Compound & Space group & System & Functional & Result \\
\hline
4H-silicon carbide & - & H-N pair (H$_{\mathrm{i}}$–N$_{\mathrm{i}}$), 4H polytype, charge 0, Cs symmetry, local vibrational mode: the 7th highest of 8, in a phonon gap & r2SCAN & mode KE fraction on one nearby C 0.24; fractional contribution to the mode kinetic energy from a C neighbour 1.09 Å away from the H of the defect 0.21; fraction of the mode's kinetic energy localized on the defect's N atom 0.09; fractional contribution to the mode kinetic energy from a Si neighbour 1.69 Å away from the N of the defect 0.08; modal KE fraction (nearby Si, higher value of 2) 0.05; squared amplitude of the normalized mass-weighted eigenvector on a nearby Si atom (smaller value of 2 such atoms) 0.05 \\
diamond cubic silicon & - & Zn-O pair (Zn$_{\mathrm{Si}}$–O$_{\mathrm{i}}$), charge 0, C2v symmetry, local vibrational mode: the only one & r2SCAN & fraction of the mode's kinetic energy localized on the defect's O atom 0.78; higher of the kinetic energy distribution (KED) fractions for the 2 silicon atoms 1.73 Å from the defect's oxygen 0.10; fraction of the mode's kinetic energy on a Si atom 1.73 Å from the defect's O atom (smaller fraction of 2 such atoms) 0.10; displacement angle θ relative to ⟨110⟩ (defect O) 0 degrees \\
alpha-quartz silicon dioxide & - & Al-C pair (Al$_{\mathrm{Si}}$–C$_{\mathrm{Si}}$), charge -1, C1 symmetry, local vibrational mode: the 3rd highest of 5, in a phonon gap & r2SCAN & fraction of the mode's kinetic energy localized on the defect's C atom 0.39; mode kinetic energy fraction on O at 1.42 Å from the defect's C 0.20; mode kinetic energy fraction on O at 1.43 Å from the defect's C 0.14; modal KE fraction (nearby Si, higher value of 2) 0.06; mode kinetic energy fraction on O at 1.32 Å from the defect's C 0.04; squared amplitude of the normalized mass-weighted eigenvector on a nearby Si atom (smaller value of 2 such atoms) 0.02 \\
monoclinic HfO2 & P21/c & Nb on Hf's site next to interstitial H, charge +1, C1 symmetry, local vibrational mode: the highest of 2, mainly a stretch of O-H & r2SCAN & fraction of the mode's kinetic energy localized on the defect's H atom 0.94; mode kinetic energy fraction on O at 0.98 Å from the defect's H 0.06 \\
wurtzite gallium(III) nitride & - & H-N pair (H$_{\mathrm{i}}$–N$_{\mathrm{i}}$), charge 0, C1 symmetry, local vibrational mode: the 2nd highest of 8, a bend or wag of H across its bond to N & r2SCAN & fraction of the mode's kinetic energy localized on the defect's H atom 0.91; fraction of the mode's kinetic energy localized on the defect's N atom 0.06; mode kinetic energy fraction on N at 1.02 Å from the defect's H 0.04; angle between the c axis and the displacement of the defect H atom 40 degrees \\